{"compound": "gaseous AgCl(NH3)", "system": "name: amminechlorosilver", "method": "ωB97M-V//ωB97X-D3(BJ)", "Ag 5s character of the excess-electron orbital in the fragmented anion [%]": 77, "Cl 3p character of the excess-electron orbital in the fragmented anion [%]": 8, "excess-electron MO character beyond the occupied free-atom AO shells in the dissociated anion [%]": 12, "spatial extent (rms radius) of the excess-electron orbital in the fragmented anion [Å]": 2.3}
{"compound": "gaseous Ag(CO)", "system": "name: carbonylsilver", "method": "ωB97M-V//ωB97X-D3(BJ)", "Ag 5s character of the excess-electron orbital in the fragmented anion [%]": 96, "spatial extent (rms radius) of the excess-electron orbital in the fragmented anion [Å]": 2.3}